formula & space group & system & functional & calculated gap between the highest occupied and lowest unoccupied levels [eV] \\
\hline
Bi1 In4 Te2 & I41/amd & sulfur-for-tellurium substitution (S(Te)), 1 in 8 & DFT (PBEsol) & 0.000 \\